Crystal; Space group; Case; Theory; Remark; Classical capture barrier from the configuration-coordinate curves (electron capture at charge +3) [eV]; Marcus capture barrier (electron capture at charge +3) [eV]
monoclinic HfO2; P21/c; P on O's site, on the O site with 3 Hf neighbours at a mean 2.08 Å, net spin 0 μB at charge +3 and 1 μB at charge +2, in a metastable form at charge +3; r²SCAN; "it has rearranged away from the named sites; one charge is never the lowest (negative U); one vibration describes it poorly; such barriers missed their lab check, and real ones can be far lower"; 0.58; 0.09